Calculated properties

Crystal & Space group & System & Method & Remark & Result & measured \\
\hline
orthorhombic Ba$_{2}$SrZn$_{3}$In$_{9}$ & Fmm2 & - & DFT (r2SCAN) & - & density 6.539 g/cm³; mean distance to the nearest neighbour 2.906 Å; lattice constant a 6.709 Å; lattice constant b 20.00 Å; lattice constant c 12.05 Å; mean distance from the Zn site to its 5 nearest neighbours 2.782 Å & - \\
tetragonal HgFe & P4/mmm & - & DFT-PBEsol & not the ground state & density 13.39 g/cm³; mean distance to the nearest neighbour 2.745 Å; lattice constant a 3.114 Å; lattice constant c 3.280 Å; mean distance from the Hg site to its 12 nearest neighbours 2.868 Å & - \\
rhombohedral CdSn$_{3}$S$_{3}$Se & R3m & - & DFT (r2SCAN) & - & density 5.528 g/cm³; mean distance to the nearest neighbour 2.864 Å; lattice constant a 4.097 Å; lattice constant c 39.90 Å; mean distance from the Sn site to its 6 nearest neighbours 2.928 Å & - \\
orthorhombic MnCd$_{7}$SeTe$_{7}$ & Pmm2 & - & hybrid DFT (HSE06) & - & density 5.515 g/cm³; mean distance to the nearest neighbour 2.784 Å; lattice constant a 4.594 Å; lattice constant b 9.184 Å; lattice constant c 12.94 Å; mean distance from the Mn site to its 4 nearest neighbours 2.715 Å & - \\
bcc Cr & - & +0.5% (001) biaxial strain & DFT (r2SCAN) & - & density 7.645 g/cm³; mean distance to the nearest neighbour 2.448 Å; shortest distance from Cr to its first shell of neighbours 2.448 Å; longest distance from Cr to its first shell of neighbours 2.448 Å; strain normal to the (001) plane -0.287 % & unstrained Cr (Im-3m): density = 7200 kg/m³, or 7.2 g/cm³ (at STP) \\
CuCPS & R3m & - & hybrid DFT (HSE06) & - & density 2.808 g/cm³; mean distance to the nearest neighbour 1.747 Å; lattice constant a 3.946 Å; lattice constant c 18.23 Å; mean distance from the P site to its first shell of neighbours 1.539 Å & - \\
cubic NiAl & P2$_{1}$3 & - & DFT (r2SCAN) & - & density 5.931 g/cm³; mean distance to the nearest neighbour 2.389 Å; lattice constant a 4.578 Å; mean distance from the Ni site to its 13 nearest neighbours 2.621 Å & NiAl (Pm-3m): density = 5.9 g/cm³ (298 K) \\
tetragonal ScPtNS & P4/mmm & - & DFT (r2SCAN) & - & density 8.279 g/cm³; mean distance to the nearest neighbour 2.369 Å; lattice constant a 3.350 Å; lattice constant c 5.114 Å; mean distance from the Pt site to its 6 nearest neighbours 2.431 Å & - \\